Computed values

Ag₃CuCo₂Sn₂ in Amm2, uniaxial strain ε = +3% along [100] by CHGNet 0.3.0 (machine-learned potential) → atomic volume 16.8 Å³/atom
CdMnTe₂ in Cm by PBEsol → atomic volume 31.4 Å³/atom